Calculated properties

With r2SCAN+U+rVV10, we obtain for Rb3V2Br9 (space group P63/mmc) a bulk/shear modulus ratio of 2.67, a compressional wave velocity of 2.51 km/s, a speed of sound (transverse waves) of 1.25 km/s, a v_m of 1.40 km/s, a Debye characteristic temperature of 133 K and a κ_min of 0.28 W/(m·K).